Simulation summary

rutile GeO2 (space group P42/mnm), Co on Ge's site, charge 0, spin 1/2, about D2h symmetry, nucleus: O with 3 Ge at 1.86 to 1.91 Å, 3.46 Å from the atom with the most spin, mean of 4 alike
functional: r2SCAN on HSE06 geometries
¹⁷O C_Q: 7.71 MHz
atomic spin population (Voronoi partitioning): 0.001 electrons

alpha-quartz silica (space group P3221), Ge–Zr complex (GeSi–ZrSi), charge -1, spin 1/2, about C1 symmetry, nucleus: O with 1 Si at 1.59 Å and 1 Ge at 1.83 Å, 1.83 Å from the atom with the most spin
functional: r2SCAN on HSE06 geometries
remark: a lower, rearranged state exists
¹⁷O C_Q: -4.44 MHz
atomic spin population (Voronoi partitioning): 0.133 electrons

monoclinic ZrO2 (space group P21/c), N on O's site next to Y on Zr's site, charge +1, spin 1/2, on the O site with 3 Zr at a mean 2.09 Å, about C1 symmetry, nucleus: O with 1 N at 1.38 Å and 3 Zr at 2.29 to 2.32 Å, 1.38 Å from the atom with the most spin
functional: r2SCAN on HSE06 geometries
¹⁷O C_Q: -11.6 MHz
atomic spin population (Voronoi partitioning): 0.128 electrons

rock-salt magnesium oxide, Li–vacancy complex (LiMg–VO), charge 0, spin 1/2, about C4v symmetry, nucleus: O with 6 Mg at 2.09 to 2.11 Å, 4.66 Å from the atom with the most spin, mean of 4 alike
functional: r2SCAN on HSE06 geometries
¹⁷O C_Q: -0.05 MHz
atomic spin population (Voronoi partitioning): 0.001 electrons

ferroelectric orthorhombic hafnia, Y–vacancy complex (YHf–VO), charge +2, spin 1/2, on the O site with 3 Hf at a mean 2.10 Å, about C1 symmetry, nucleus: O with 3 Hf at 2.03 to 2.18 Å, 4.95 Å from the atom with the most spin
functional: r2SCAN on HSE06 geometries
remark: the electron may be partly the host's own
¹⁷O C_Q: 1.62 MHz
atomic spin population (Voronoi partitioning): 0.031 electrons

theta-Al2O3 (space group C2/m), interstitial H next to interstitial H, charge +1, spin 1/2, about C1 symmetry, nucleus: O with 1 H at 1.55 Å and 3 Al at 1.78 to 1.93 Å, 1.55 Å from the atom with the most spin
functional: r2SCAN on HSE06 geometries
remark: this charge is never the stable one
¹⁷O C_Q: -0.67 MHz
atomic spin population (Voronoi partitioning): 0.183 electrons

HZO (space group Pc), Mg–W complex (MgHf–WHf), polar orthorhombic phase, Hf and Zr in alternate (001) planes, charge +1, spin 1/2, about C1 symmetry, nucleus: O with 2 Zr at 2.06 to 2.18 Å, 1 Hf at 2.07 Å and 1 Mg at 2.38 Å, 2.81 Å from the atom with the most spin
functional: r2SCAN on HSE06 geometries
¹⁷O C_Q: -1.38 MHz
atomic spin population (Voronoi partitioning): 0.027 electrons

rutile titanium dioxide, F–F complex (FO–FO), charge 0, spin 1, about C2 symmetry, nucleus: O with 3 Ti at 1.89 to 2.03 Å, 2.03 Å from the atom with the most spin, mean of 2 alike
functional: r2SCAN on HSE06 geometries
¹⁷O C_Q: 1.24 MHz
atomic spin population (Voronoi partitioning): 0.008 electrons

zirconium silicate (space group I41/amd), H interstitial (H_i), charge 0, spin 1/2, about C1 symmetry, nucleus: O with 1 Si at 1.61 Å and 2 Zr at 2.19 Å, 2.19 Å from the atom with the most spin
functional: DD-PBE0 on HSE06 geometries
remark: this charge is never the stable one; the sign means little, as η is near 1
¹⁷O C_Q: -2.73 MHz

monoclinic gallium(III) oxide, Fe–Mg complex (FeGa–MgGa), charge -1, spin 5/2, on the Ga site with 6 O at a mean 2.00 Å and the Ga site with 6 O at a mean 2.00 Å, about C1 symmetry, nucleus: O with 2 Ga at 1.84 to 1.97 Å, 1 Fe at 2.07 Å and 1 Mg at 2.14 Å, 2.07 Å from the atom with the most spin
functional: DD-PBE0 on HSE06 geometries
remark: the sign means little, as η is near 1
¹⁷O C_Q: -3.41 MHz

tetragonal STO, Os replacing Ti (OsTi), charge -1, spin 1/2, about C4h symmetry, nucleus: O with 2 Ti at 1.94 to 1.98 Å and 2 Sr at 2.67 to 2.70 Å, 4.26 Å from the atom with the most spin, mean of 4 alike
functional: r2SCAN on HSE06 geometries
remark: some of the distortion may be the host's own
¹⁷O C_Q: -0.87 MHz
atomic spin population (Voronoi partitioning): 0.004 electrons

wurtzite zinc oxide (space group P63mc), Ni replacing Zn (NiZn), charge 0, spin 1, about Cs symmetry, nucleus: O with 4 Zn at 1.97 to 1.98 Å, 3.18 Å from the atom with the most spin
functional: HSE06 hybrid DFT
¹⁷O C_Q: -0.11 MHz
atomic spin population (Voronoi partitioning): 0.002 electrons
integrated p spin density inside the atomic PAW sphere: 0.001 electrons

rutile SnO2 (space group P42/mnm), Cr on Sn's site, charge -1, spin 3/2, about D2h symmetry, nucleus: O with 1 Cr at 2.02 Å and 2 Sn at 2.03 to 2.04 Å, 2.02 Å from the atom with the most spin, mean of 4 alike
functional: r2SCAN on HSE06 geometries
¹⁷O C_Q: 6.04 MHz
atomic spin population (Voronoi partitioning): 0.020 electrons

HfSiO4 (space group I41/amd), Si on Hf's site next to a vacancy of Hf, charge 0, spin 1, about C1 symmetry, nucleus: O with 1 Si at 1.62 Å and 2 Hf at 2.12 to 2.34 Å, 5.22 Å from the atom with the most spin
functional: r2SCAN on HSE06 geometries
¹⁷O C_Q: 3.12 MHz
atomic spin population (Voronoi partitioning): 0.036 electrons